First-principles data

Calculations on TlNbO3 in P4mm with HSE06 yield a calculated band gap of 3.0 eV.
With PET-OMAD-S (machine-learned potential), we obtain for KNaYScSe4 in P2/m a bulk modulus of 41 GPa.
Calculations on Nb3Mo5 in Amm2 with HSE06 yield a calculated band gap of 0.0 eV.
With PBEsol, we obtain for ordered RuNiGe0.5Si0.5 in P4mm a calculated band gap of 0.0 eV.
Calculations on Li3BrICl in Cc with PBEsol yield a volume of 25 Å³/atom.
With PET-OMat-S+D3(BJ) (machine-learned potential), we obtain for ZrSn2S3Se3 in P3m1 (+1% biaxial strain in the (0001) plane) a volume of 24 Å³/atom.
Calculations on antiperovskite Ni3ZnC (under biaxial strain of -0.8% in the (001) plane) with PBEsol (remark: without LO-TO splitting) yield a highest zone-center phonon frequency of 669 cm-1.
With HISS, we obtain for V2WB6 in R-3m a density of states within about 0.2 eV of the Fermi level of 0.256 states/eV per atom.